MoO2Cl2 adsorbed on InP(100)-(2×2), ending in P dimers with one H each, coverage 0.72 per nm², intact | ωB97M-V//r²SCAN+rVV10 (remark: not checked against measurements) | adsorption energy (negative if bound): -1.21 eV
amorphous In2O3, O atom (bonded to 4 In; 3.85 Å from the defect) at an O vacancy holding one H (charge +1; as H on metal; the missing O was bonded to 4 In; nearest metals In at 2.3 Å, In at 2.4 Å, In at 2.5 Å, In at 2.5 Å and In at 3.0 Å) | HSE06 on r²SCAN geometries (remark: such values missed their lab check; a learned potential made the glass) | quadrupole coupling C_Q of ¹⁷O: -1.32 MHz
ferroelectric orthorhombic hafnia, La–Ta defect pair (La_Hf–Ta_Hf), charge -3, spin 1/2, about C1 symmetry, nucleus: Ta with 6 O at 2.00 to 2.39 Å and 1 Hf at 2.93 Å, part of the defect and with the most spin | HSE (remark: transition-metal guests' couplings missed their lab check; much of the isotropic part may be the PAW potential's error; the PAW potential made test molecules' isotropic parts too large; the electron may be partly the host's own; the orbital term is left out, and may be large; the isotropic part lacks core polarization; in a test radical the isotropic part was over 25% off the all-electron value) | isotropic ¹⁸¹Ta hyperfine coupling a: -205 MHz
wurtzite AlN (P63mc), Au on Al's site, charge +1, spin 3/2, about C3v symmetry, nucleus: Al with 4 N at 1.87 to 1.89 Å, 3.17 Å from the atom with the most spin, mean of 6 alike | r²SCAN on HSE06 geometries | net spin on the atom (in its Voronoi cell): 0.006 electrons
O vacancy near the interface of amorphous Al2O3 on single-layer MoS2, 6.2 Å into the amorphous Al2O3 from interface 1, total charge +1, reaction: H in the O vacancy → the vacancy + H on a nearby anion | r²SCAN+rVV10 (remark: one path at one site in one model; only H's modes are counted; not checked against measurements) | zero-point correction to the forward barrier (with hydrogen): -0.041 eV | zero-point correction to the forward barrier (with deuterium): -0.029 eV | zero-point correction to the reverse barrier (with hydrogen): -0.169 eV | zero-point correction to the reverse barrier (with deuterium): -0.120 eV | zero-point correction to the reaction energy (with hydrogen): 0.128 eV | zero-point correction to the reaction energy (with deuterium): 0.090 eV
(V_N + O) near the interface of GaN(0001) with overlying Al2O3, 1.5 Å from the Al2O3/Ga-face GaN(0001) interface (interface 1), on the GaN side | r²SCAN (remark: one site in one model; the defect moves or rebonds away from this site; includes a wider rearrangement of the stack; a lower state of another sort isn't counted; not checked against measurements) | binding energy (positive if bound) relative to a free O atom (Fermi level at the VBM of GaN): 5.35 eV
C diffusion along the (11-23)[1-100] symmetric tilt grain boundary in hcp Ru | r²SCAN (remark: this method missed its lab check) | energy of the substitutional C above the most stable state of C there: 1.44 eV | energy of the interstitial C above the most stable state of C there: 0.00 eV
GaAlSb2 (P-4m2), Ca on Al's site, an ordered alloy | HSE | distance from the Ca atom to its nearest neighbour, Sb (charge 0): 2.92 Å | displacement of the Ca atom from the lattice site (charge 0): 2.23 Å | distance from the Ca atom to its nearest neighbour, Sb (charge -1): 2.92 Å | displacement of the Ca atom from the lattice site (charge -1): 2.26 Å
a-In–Ga–Zn–O with cation ratio In:Ga:Zn = 3:2:1, O atom (bonded to 1 In, 1 Ga and 2 Zn at 1.82 to 2.36 Å), quenched sample no. 8, free of defects | r²SCAN (remark: such values missed their lab check; a learned potential made the glass) | quadrupole coupling C_Q of ¹⁷O: -2.86 MHz | field-gradient asymmetry η: 0.25
W diffusion along the coincidence interface of Ru(0001) with bcc Ta(110), matched at 6:5 surface cells, rotated by 19.5°, Ta strained by 0.2% and -1.8% | RPBE (remark: the same calculation in r2SCAN missed its lab check; an idealized interface; metastable, as the host can rebuild around the defect) | segregation energy from its most stable site in bulk Ru (negative if bound): -0.09 eV
gaseous InMe(acac), name: (acetylacetonato)(methyl)indium | binary-encounter-Bethe (BEB) theory on G0W0 levels//ωB97X-D3(BJ) (remark: this method missed its lab check) | peak total electron-impact ionization cross section: 23.7 Å²
a-In–Ga–Zn–O with cation ratio In:Ga:Zn = 4:1:1, In atom (bonded to 5 O; 3.24 Å from the defect) at an O vacancy holding two H (charge 0; as two H on metals; the missing O was bonded to 3 In; nearest metals In at 2.1 Å, In at 2.2 Å, In at 2.2 Å, In at 3.0 Å and In at 3.4 Å) | HSE06 on r²SCAN geometries (remark: such values missed their lab check, which had only other elements; a learned potential made the glass) | quadrupole coupling C_Q of ¹¹⁵In: 253 MHz
4H-silicon carbide, Se-on-C substitution (Se_C), 4H polytype, charge +1, spin 1/2, on the hexagonal site of C, about Cs symmetry, nucleus: C with 4 Si at 1.84 to 1.89 Å, 1.84 Å from the atom with the most spin, mean of 2 alike | HSE | principal ¹³C hyperfine value (smallest in size): 18.8 MHz | principal ¹³C hyperfine value (middle in size): 19.1 MHz | principal ¹³C hyperfine value (largest in size): 24.5 MHz | core-polarization part of the isotropic ¹³C hyperfine coupling: -0.51 MHz
amorphous Ga2O3, O atom (bonded to 3 Ga; 2.69 Å from the defect) at an O vacancy holding one H (charge +1; as H on metal; the missing O was bonded to 3 Ga; nearest metals Ga at 1.7 Å, Ga at 1.9 Å, Ga at 2.3 Å, Ga at 3.0 Å and Ga at 3.7 Å) | LAK on r²SCAN geometries (remark: such values missed their lab check; a learned potential made the glass) | quadrupole coupling C_Q of ¹⁷O: 5.57 MHz
elementary step SiH2I2* → SiH2I* + I* on the Si termination of NiSi2(111) at 15.6 nm⁻² Ni precoverage, surface cell area 1.15 nm² | rev-vdW-DF2 (remark: this method missed its lab check on clean surfaces' barriers; an adsorbed state may be short-lived; it may split as it lands) | activation barrier from the adsorbed reactant: 0.05 eV
gaseous ClO3F, name: fluorotrioxochlorine | G0W0@ωB97X-D3(BJ)//ωB97X-D3(BJ) | binding energy of occupied level 1 (counted from the highest, with levels of like energy grouped): 13.3 eV | binding energy of occupied level 2 (counted from the highest, with levels of like energy grouped): 14.3 eV | binding energy of occupied level 3 (counted from the highest, with levels of like energy grouped): 16.1 eV | binding energy of occupied level 4 (counted from the highest, with levels of like energy grouped): 16.1 eV | binding energy of occupied level 5 (counted from the highest, with levels of like energy grouped): 17.7 eV